First-principles data

Crystal  Space group  Theory  Volume [Å³ per atom]
LaRhTl2  Cmcm, No. 63  DFT-PBE  25
Hf4N3  R-3m, No. 166  DFT (r2SCAN)  13